| Crystal | Case | Method | Remark | IR intensity per cell with the field normal to the surface [km/mol] |
|---|---|---|---|---|
| (101)-oriented alpha-cristobalite SiO₂ with 4.9 Q3 Si-OH surface sites per nm² | band of the O-H stretch of weakly hydrogen-bonded OH bonded to Si (the lower in wavenumber of 2 such; 2 modes per cell) at the reacting site before the step O-H* + HfI4 → O-HfI3* + HI, cell area 1.6 nm² | GGA-PBEsol | not checked against measurements | 30 |